- MgCdSeTe in Cc, neutral Xe interstitial, 32-atom cell: DFT (r2SCAN) calculated width of the largest electronic gap close to EF 1.492 eV, calculated ε(lowest unoccupied) − ε(highest occupied) 1.492 eV
- MnPt3Sb8 in R-3: MACE-MPA-0 (machine-learned potential) (remark: not the ground state) average volume per atom 23 Å^3/atom
- (101) Fe2PtAl3 surface in P4/mmm, 11.0 Å film: DFT-LDA density of states within about 0.2 eV of the Fermi energy 0.774 states/eV per atom, spin polarization ratio near the Fermi energy -27.33 %, maximum atom-resolved spin moment 2.689 μ_B
- (11-20) Cd2Zn3S2Se3 surface in R3m, 6.0 Å film: BEEF-vdW electron affinity 4.2 eV
- Sr3Pd4Sb4 in Immm, neutral Sb vacancy (VSb) (5-fold site), 33-atom cell, from the pure elements: PET-MAD-S 1.6 (machine-learned potential) defect formation enthalpy ΔHf 2.8 eV
- Y2PdAuAl4 in Amm2, neutral Y-on-Pd antisite defect (YPd), 32-atom cell: DFT (r2SCAN) mean radial displacement of the defect's first coordination shell (positive outward) 0.185 Å, greatest distance moved by any host atom 0.372 Å
- Sc3Au2Al2Zn2 in Cm: BLYP density of states within about 0.4 eV of the Fermi energy 0.633 states/eV per atom
- Ag8In3 in C2/m: DFT (r2SCAN) density of states within about 0.4 eV of the Fermi energy 0.266 states/eV per atom
- (001) CaGa2Al surface in Pnma, 5.6 Å film: DFT (r2SCAN) electron work function 3.8 eV
- MgSO4 (magnesium sulphate) in Pmn21, neutral O vacancy (VO) (site 1 of 3), 24-atom cell, from the pure elements: WC (remark: doubtful: it includes the strain energy of another functional's geometry) defect formation enthalpy ΔHf 2.7 eV
- ScSCl in Pmmn, Ga dopant on a Sc site (GaSc), 1 in 8: rev-vdW-DF2 substitution energy 4.2 eV
- AlB2P2As in P21: DFT (r2SCAN) cell parameter a 3.440 Å, unit-cell edge length b 5.705 Å, c 9.381 Å
- Ir4CoAl5 in P4/mmm: DFT-LDA (remark: doubtful: it includes the strain energy of another functional's geometry) formation energy -0.9 eV per atom
- Rh4Cu in I4/m, (110) surface, 4.2 Å film: DFT (r2SCAN) density of states within about 0.2 eV of the Fermi energy 2.160 states/eV per atom
- Zn5SSe3Te in R3m: HSE12 calculated band gap 1.6 eV
- (110) Ag2PdSnF8 surface in P-1, 11.2 Å film: DFT (PBEsol) ionization potential 6.6 eV